At the r²SCAN+SOC level, intermetallic WIrRh(010) (space group P21/m, No. 11) (slab thickness = 4.3 Å) shows a vacuum work function of 5.02 eV.